Al₅Ni₂Pt₂Rh (110) in P4/mmm (4.2 Å slab) was studied in SOGGA, where its work function φ equals 4.89 eV. Within PBEsol, Fe₂Ni₂PdPt (101) in P4/mmm (5.1 Å slab) is found to have a work function φ of 4.71 eV. Within PBEsol, HfNiSi₃Ti (010) in Amm2 (7.4 Å slab) is found to have a work function φ of 4.41 eV. AuIrTi₄ (110) in P4/mmm (8.6 Å slab) was studied in GAM, where its work function φ equals 3.90 eV. The (11-20) surface of Ca4Mg3 in R-3 (14.9 Å film) was studied in HSE06, where its work function φ equals 2.85 eV. A (10-11) film of PtAg2 (about 11 Å thick ({511} on the underlying cubic axes), with Pd for the outermost Ag) was studied in r²SCAN, where its work function φ equals 5.01 eV. Within PBEsol, Al₈In (100) in I4/mmm (4.4 Å slab) is found to have a work function φ of 4.29 eV. The (100) surface of Pd7In in I4/mmm (7.8 Å film) was studied in PBEsol, where its work function φ equals 5.01 eV. Hf₃Se (110) in Cmcm (10.1 Å slab) was studied in r²SCAN, where its work function φ equals 3.59 eV. B₂CaRh₂ (010) in Fddd (6.9 Å slab) was studied in r²SCAN, where its work function φ equals 4.14 eV. A (101) surface slab of Ir₃Si (approximately 11 Å thick) was studied in optB88-vdW, where its work function φ equals 5.14 eV. CoFePd₄ (110) in P4/mmm (7.6 Å slab) was studied in r²SCAN, where its work function φ equals 4.73 eV.